First-principles data

SCAN run on gallium(III) oxide, film with its surfaces parallel to the (100) planes, approximately 12 Å thick finished: VBM depth below vacuum = 7.40 eV
r²SCAN+D3(BJ) run on W₂MoS₄Se₂ (space group #8), 2D slab, thickness of 2 layers finished: cleavage energy = 0.47 J m⁻²
PW91 run on CdZn₄S₄Te (space group #8) finished: computed energy of the lowest unoccupied state relative to the highest occupied state = 0.078 eV, computed largest energy gap near the Fermi level = 0.242 eV
DFT (r2SCAN) run on CdHgTe2 (space group P3m1) finished: computed direct gap E_g,dir = 0.264 eV
PBE+D2 run on disilicon dinitride oxide(110) surface (space group #36), 9.4 Å thick film (remark: doubtful: it includes the strain energy of another functional's geometry) finished: surface energy per unit area = 1.96 J m⁻²
DFT-PBEsol run on YRu₂P₂(100) surface (space group #139), 8.0 Å thick film finished: nearest-neighbor distance averaged over all atoms = 2.419 Å, separation of the film's two opposite outermost atomic planes = 6.156 Å, shortest interatomic distance d_min = 2.257 Å
DFT (r2SCAN) run on half-Heusler LiAlGe finished: a-axis length = 5.961 Å; vs experiment: a = 5.977 Å (MgAgAs type)
rev-vdW-DF2 run on zirconium carbosulfide MAX phase (space group #194) finished: DOS near E_F (about ±0.4 eV) = 0.228 states/eV per atom
HSE06@PBE run on claudetite (arsenic(III) oxide), 2D slab, layer count 1 finished: VBM depth below vacuum = 6.90 eV
DFT-PBEsol run on MoSi2-type FeAl₂(100) surface, 8.9 Å thick film (remark: doubtful) finished: nearest-neighbor distance averaged over all atoms = 2.454 Å, separation of the film's two opposite outermost atomic planes = 7.479 Å, shortest interatomic distance d_min = 2.397 Å
DFT (r2SCAN) run on ThCu₂Si₂(100) surface (space group #139), 4.1 Å thick film (remark: doubtful) finished: DOS near E_F (about ±0.2 eV) = 0.530 states/eV per atom
DFT (r2SCAN) run on α-PbO (space group P4/nmm), sheet, 1 layer finished: electron affinity = 1.70 eV
PET-MAD-S 1.6 (machine-learned potential) run on alpha-tin finished: polycrystalline longitudinal sound velocity = 3.388 km s⁻¹, polycrystalline transverse sound velocity = 1.858 km s⁻¹, Debye temperature from elastic wave velocities = 187.4 K; vs experiment: Debye temperature = 210 K (gray); Sn (I41/amd): transverse speed of sound = 1.67 km/s (293 K, isotropic solid); Sn (tetragonal, I41/amd): longitudinal speed of sound = 3293 m/s (polycrystal)
r²SCAN+rVV10 run on half-Heusler niobium iron antimonide(110) surface, 4.2 Å thick film (remark: doubtful) finished: electron affinity = 4.14 eV
DFT (LDA) run on CaCo2P2 (space group I4/mmm), (100) surface, 7.6 Å film finished: surface energy per unit area = 1.67 J m⁻²
AM05 run on CdZnSe2 (space group R3m), (11-20) surface, 4.1 Å film finished: VBM depth below vacuum = 5.85 eV